First-principles data

compound  system  theory  remark  Ga 2p3/2 core ionization energy (relative to the vacuum level of the surface with no adsorbate, calibrated using one experimental peak) [eV]
beta-Ga2O3 (010) (clean surface)  surface Ga atom (bonded to 3 O, and to I of the adsorbate; 0.1 Å below the adsorbate-free surface's top heavy atom; one of 2 alike) beside reacted SiH2I2 (split into SiH2 (on O) and 2 × I (on Ga)), coverage 0.73 per nm²  r²SCAN ΔSCF on r²SCAN+rVV10 geometries  its lab check passed, but had no case like this; the surface is metastable, as it has a lower form; its calibration, in a metal, may not carry over; other products may be lower  1123.54